Computed values

InMg2CuTe4 [I-42m], light: 638, lifetime: 1, gap: HSE06, bands: semilocal
functional: a photovoltaic cell's simulation (drift-diffusion, with HSE06's gap and AMSET on r2SCAN's bands)
η_PV (638 nm laser illumination): 48.5 %
PV cell open circuit voltage under laser light (λ = 638 nm): 1.17 V
J_sc/P_in (638 nm laser): 493 mA/W
FF (laser, λ = 638 nm): 84 %

Ba4As2Te [I-42d], light: 638, lifetime: 1, gap: HSE06, bands: semilocal
functional: a photovoltaic cell's simulation (drift-diffusion, with HSE06's gap and AMSET on r2SCAN's bands)
η_PV (638 nm laser illumination): 47.8 %
PV cell open circuit voltage under laser light (λ = 638 nm): 1.21 V
J_sc/P_in (638 nm laser): 488 mA/W
FF (laser, λ = 638 nm): 81 %

Sb2SeS2 [Pnma], light: 638, lifetime: 1, gap: HSE06, bands: semilocal
functional: a photovoltaic cell's simulation (drift-diffusion, with HSE06's gap and AMSET on r2SCAN's bands)
η_PV (638 nm laser illumination): 37.8 %
PV cell open circuit voltage under laser light (λ = 638 nm): 0.91 V
J_sc/P_in (638 nm laser): 512 mA/W
FF (laser, λ = 638 nm): 81 %

GaInCu2S4 [I-4], light: 638, lifetime: 1, gap: HSE06, bands: semilocal
functional: a photovoltaic cell's simulation (drift-diffusion, with HSE06's gap and AMSET on r2SCAN's bands)
η_PV (638 nm laser illumination): 51.5 %
PV cell open circuit voltage under laser light (λ = 638 nm): 1.24 V
J_sc/P_in (638 nm laser): 494 mA/W
FF (laser, λ = 638 nm): 84 %